First-principles data

Compound & Symmetry & System & Functional & Remark & Formation energy [eV per atom] \\
\hline
tetragonal KInSe2 & I-42d & - & DFT-r2SCAN & - & -1.07 \\
fergusonite lutetium niobate & - & - & DFT-PBEsol & - & -3.25 \\
rhombohedral MgCd6S7 & R3m & - & DFT-r2SCAN & - & -0.92 \\
tetragonal FeGeAl & I4mm & - & DFT-PBEsol & - & -0.23 \\
cubic K2TiPoO6 & Fm-3m & - & SCAN & - & -1.93 \\
triclinic ZnCdMnNbO6 & P1 & spins ferromagnetic & DFT-r2SCAN & - & -2.09 \\
rhombohedral iron diboride & R-3m & - & optB88-vdW & doubtful: it includes the strain energy of another functional's geometry & -0.16 \\
monoclinic ordered LuInSe0.5S2.5 & Cm & - & r2SCAN+D3(BJ) & - & -1.53 \\
cubic Zr6AuSn & Pm-3 & - & DFT-HSE06 & doubtful: it includes the strain energy of another functional's geometry & -0.38 \\
monoclinic Ag2Sb2MnS6 & C2/m & - & MACE-MPA-0 (machine-learned potential) & - & -0.24 \\
monoclinic IrNi3Ge2Si2 & Pm & - & DFT-r2SCAN & - & -0.42 \\
Ni3PdPt4Ga4 & Cm & - & DFT-r2SCAN & - & -0.42 \\